{"formula": "Sc₂GeSe", "sg": "R-3m", "xc": "r2SCAN+rVV10", "gravimetric O₂ uptake in the first step [%]": 2.0}
{"formula": "ZnCu₂GeTeS₃", "sg": "P1", "xc": "r2SCAN+rVV10", "gravimetric O₂ uptake in the first step [%]": 1.3}
{"formula": "Cu₃AsSe₄", "sg": "Pmn2₁", "xc": "r²SCAN", "gravimetric O₂ uptake in the first step [%]": 1.4}